Formula	Symmetry	System	Functional	Remark	Surface energy [J/m^2]
(001) Nb₂Sn surface	I4/mmm, No. 139	thickness t = 18.1 Å	HISS	doubtful: it includes the strain energy of another functional's geometry	3.56
(100) TaIrNiZn surface	I4̄m2, No. 119	thickness t = 3.9 Å	GGA-PBEsol	-	2.48
LaSc2Ga4	Immm	(010) surface, 8.3 Å film	vdW-DF-C09	doubtful: it includes the strain energy of another functional's geometry	1.62
(112̄0) ZnGaAsS surface	R3m, No. 160	thickness t = 9.8 Å	r²SCAN+D3(BJ)	-	0.76